First-principles data

Calculations on the (021) face of Rh2BaSi9 (space group C2/c, no. 15) (Si termination above BaRh) with r²SCAN yield a vacuum work function of 3.81 eV. With r²SCAN, we obtain for the (10-11) face of V2GeC (space group P63/mmc, no. 194) (V termination above C) a vacuum work function of 3.66 eV. With r²SCAN, we obtain for the (20-1) face of ReMgSr2O6 (space group C2/m, no. 12) (SrO2 termination above O) a vacuum work function of 2.93 eV. Calculations on the (110) face of τ-Al3Co20B6 (Co termination above 4 Co) with r²SCAN yield a vacuum work function of 4.77 eV. With r²SCAN, we obtain for the (010) surface of La6Si7Br3 (space group Pmmn) (ending in La over Br) a vacuum work function of 2.42 eV. Calculations on the (110) face of La5Ge2C2 (space group Pbam, no. 55) (Ge termination above Ge and La) with r²SCAN yield a vacuum work function of 3.17 eV. With r²SCAN, we obtain for the (110) face of Rh5VMg2B2 (space group P4/mbm, no. 127) (a half layer of V termination above MgRh2) a vacuum work function of 4.23 eV. Calculations on the (0001) face of SbS (space group P-3m1, no. 164) (S termination above Sb, S, Sb, S and Sb) with r²SCAN+rVV10 yield a vacuum work function of 5.11 eV. With r²SCAN, we obtain for the (001) face of Co2LuGe2 (space group I4/mmm, no. 139) (a half layer of Lu termination above Ge) a vacuum work function of 3.12 eV. With r²SCAN, we obtain for the (001) face of Mg2Si5N8 (space group Cc, no. 9) (Si termination above N) a vacuum work function of 5.41 eV. Calculations on the (110) face of IrMnTiGe (space group F-43m, no. 216) (IrMnTiGe termination above IrMnTiGe) with r²SCAN yield a vacuum work function of 4.48 eV. With r²SCAN+rVV10, we obtain for the (110) face of In2BiS4 (space group Imma, no. 74) (a half layer of S termination above In) a vacuum work function of 4.24 eV. With r²SCAN, we obtain for the (100) face of AlNaGe (space group P4/nmm, no. 129) (AlNaGe termination above AlNaGe) a vacuum work function of 3.33 eV. Calculations on the (11-1) surface of As4Se2S3 (space group C2/c) (ending in Se over As) with r²SCAN+rVV10 yield a vacuum work function of 5.37 eV. Calculations on the (001) surface of NbRu (space group P4/mmm) (ending in Nb over Ru) with r²SCAN yield a vacuum work function of 3.98 eV. With r²SCAN, we obtain for the (100) face of Sc5As2Se (space group Pnma, no. 62) (a half layer of Sc termination above Se) a vacuum work function of 3.50 eV. Calculations on the (110) face of Ir3Ba4O10 (space group P21/c, no. 14) (Ir termination above Ba) with r²SCAN yield a vacuum work function of 3.86 eV. Calculations on the (20-1) face of Zn4Ba3Si2 (space group C2/m, no. 12) (Zn termination above Zn) with r²SCAN yield a vacuum work function of 3.08 eV. Calculations on the (110) surface of La5Ru2Sn (space group I4/mcm) (ending in 2 La over La2Sn2) with r²SCAN yield a vacuum work function of 2.84 eV. With r²SCAN, we obtain for the (0001) face of Y2CSe (space group R-3m, no. 166) (a half layer of Se termination above Y) a vacuum work function of 5.39 eV. With r²SCAN, we obtain for the (0001) face of Al3Cu2IrY3 (space group P-62m, no. 189) (Y3Ir termination above Cu2Al3) a vacuum work function of 3.42 eV. With r²SCAN, we obtain for the (001) face of Ni2CoSc8 (space group C2/m, no. 12) (Sc termination above Sc and Co) a vacuum work function of 2.89 eV. With r²SCAN, we obtain for the (10-11) face of Ni9Mg2Ce (space group R-3m, no. 166) (Ni termination above Mg) a vacuum work function of 3.88 eV. Calculations on the (001) face of Pd2BaSb2 (space group P4/nmm, no. 129) (Ba termination above Sb) with r²SCAN yield a vacuum work function of 1.64 eV. With r²SCAN, we obtain for the (103) face of RuTiSr3O7 (space group I4mm, no. 107) (O termination above Sr, O, Sr, O and RuO) a vacuum work function of 2.92 eV. With r²SCAN, we obtain for the (01-11) face of lithium vanadium disulfide (LiVS2) (space group P-3m1, no. 164) (S termination above V) a vacuum work function of 5.97 eV. With r²SCAN, we obtain for the (111) face of Be13Gd (space group Fm-3c, no. 226) (a half layer of Be termination above a half layer of Be, a half layer of Be and 3 Be) a vacuum work function of 4.57 eV. With r²SCAN, we obtain for the (011) face of SnIn5Mg6 (space group Immm, no. 71) (Mg termination above Sn) a vacuum work function of 3.72 eV. With r²SCAN+rVV10, we obtain for the (021) face of TaAuTe5 (space group Cmcm, no. 63) (Te termination above Te) a vacuum work function of 4.59 eV. Calculations on the (0001) surface of Hf2InN (space group P63/mmc) (ending in In over Hf) with r²SCAN yield a vacuum work function of 4.06 eV. With r²SCAN, we obtain for the (111) surface of Y3GaN (space group Pm-3m) (ending in half a plane of N over Y3Ga) a vacuum work function of 3.91 eV. Calculations on the (001) face of RuSm3 (space group Pnma, no. 62) (Ru termination above Sm) with r²SCAN yield a vacuum work function of 3.09 eV.